At the r2SCAN+rVV10//PBE0-D3(BJ) level, the gas-phase reaction WCl5 → WCl4 + Cl (remark: spin-orbit coupling is treated only roughly) shows a reaction enthalpy at 298 K of 283.4 kJ/mol. According to PW6B95-D3(BJ)//ωB97X-D3(BJ), the gas-phase silylation reaction TaCl5 + SiH4 → Ta(SiH3)Cl4 + HCl (remark: not checked against measurements) has an enthalpy of reaction at 298 K of 118.9 kJ/mol. At the r2SCAN-D4//ωB97X-D3(BJ) level, the gas-phase ligand-exchange reaction MoO2Cl2 + AlH(CH3)2 → MoH(O)2Cl + Al(CH3)2Cl (remark: not checked against measurements) shows an enthalpy of reaction at 298 K of -36.1 kJ/mol. According to r2SCAN-D4//ωB97X-D3(BJ), the gas-phase ligand-exchange reaction MoCl5 + Si2H6 → MoHCl4 + SiH3SiH2Cl (remark: not checked against measurements) has an enthalpy of reaction at 298 K of -15.3 kJ/mol. According to PW6B95-D3(BJ)//ωB97X-D3(BJ), the gas-phase ligand-exchange reaction SnCl4 + Zn(C2H5)2 → Sn(C2H5)Cl3 + Zn(C2H5)Cl (remark: not checked against measurements) has an enthalpy of reaction at 298 K of -106.3 kJ/mol. According to CCSD(T)//ωB97X-D3(BJ), the gas-phase ligand-exchange reaction HfF4 + TiCl4 → HfClF3 + TiCl3F (remark: not checked against measurements) has an enthalpy of reaction at 298 K of 5.5 kJ/mol. At the r2SCAN-D4//PBE0-D3(BJ) level, the gas-phase reaction Ga(NMe2) → GaH + MeN=CH2 (remark: not checked against measurements) shows a reaction enthalpy at 298 K of 186.2 kJ/mol. According to CCSD(T)//PBE0-D3(BJ), the gas-phase reaction Al(NMe2)3 + H2O → Al(NMe2)2(OH) + HNMe2 (remark: not checked against measurements) has a reaction enthalpy at 298 K of -47.9 kJ/mol. At the RPBE//PBE0-D3(BJ) level, the gas-phase reaction Al(N(CH3)2)2Br → Al(N(CH3)2)2 + Br (remark: not checked against measurements) shows a reaction enthalpy at 298 K of 391.0 kJ/mol. At the r2SCAN+rVV10//PBE0-D3(BJ) level, the gas-phase reaction Al(CH3CH(CH2)CH3)2I → Al(CH3CH(CH2)CH3)2 + I (remark: not checked against measurements) shows a reaction enthalpy at 298 K of 358.6 kJ/mol. According to PBE0-D3(BJ), the gas-phase reaction Ta(NtBu)(NEtMe)3 + NH3 → Ta(NtBu)(NH2)(NEtMe)2 + HNEtMe (remark: not checked against measurements) has a reaction enthalpy at 298 K of 7.0 kJ/mol and a ΔrS(298 K, 1 bar) of 46 J/(mol K). According to CCSD(T)//ωB97X-D3(BJ), the gas-phase ligand exchange Ir(CH2CHCH2)(CO)3 + BH3 → IrH(CO)3 + BH2CH2CHCH2 (remark: not checked against measurements) has an enthalpy of reaction at 298 K of 8.6 kJ/mol.